DFT results

DFT (PBEsol) predicts that vacancy-ordered double perovskite rubidium hexachlorotitanate (Fm-3m) has a static dielectric constant of 8.0.
DFT (r2SCAN) gives Cs2FeF5 (P4/mmm) a volume of 21.8 Å³/atom.
DFT (PBEsol) gives Ba2GeSe4 (Ama2) a calculated smallest direct gap of 1.872 eV.
DFT (LDA) gives Ta2Ti2CN3 (Pm) (using the Ta2W2CN3 cell parameters) a net magnetic moment of 0.00 μB/atom.
hybrid DFT (HSE06) gives cubic calcium titanate (Pm-3m) (remark: without LO-TO splitting) a highest zone-center phonon frequency of 587 cm-1.
DFT (r2SCAN) predicts that NiCu2Sn4 (C2/m) has a density of states within about 0.2 eV of the Fermi level of 0.327 states/eV per atom.
rVV10 predicts that Sn2BiNbO6 (R3) has a mean electron effective mass of 1.14 m_e.
DFT (r2SCAN) predicts that AgTlSnClF5 (P1) has a mean electronic relative permittivity of 2.607 and a long-wavelength refractive index (mean over directions) of 1.615.
rev-vdW-DF2 predicts that CsK2Br3 (Immm) (remark: without LO-TO splitting) has a highest zone-center phonon frequency of 124 cm-1.
DFT (r2SCAN) gives Cu2CdI4 (P-42m) a lowest optical phonon at the zone centre (negative if imaginary) of 42.29 cm⁻¹.
PET-OMAD-S (machine-learned potential) predicts that In4PBiSb2 (R3m) has a bulk modulus of 42 GPa.
DFT (r2SCAN) gives MgZnS2 (Pmc21) a density of 3.022 g/cm³, a mean distance to the nearest neighbour of 2.364 Å, a lattice constant a of 3.907 Å, a lattice constant b of 6.794 Å, a lattice constant c of 6.368 Å and a mean distance from the S site to its 4 nearest neighbours of 2.395 Å.
hybrid DFT (HSE06) gives CuTl3As2Se2 (P-4m2) a calculated band gap of 0.00 eV.
PBEsol on HSE06 bands+SOC gives KPd2H (Fd-3m) a hole mobility at 300 K (mean over directions) of 26.18 cm²/(V s).
SCAN+rVV10 predicts that FeO (iron(II) oxide) (Cmcm) has a net magnetic moment of 0.00 μB/atom.
DFT (r2SCAN) gives ordered Sc0.25In0.25Al0.5N (P2/m) (remark: doubtful) a mean electron effective mass of 0.59 m_e.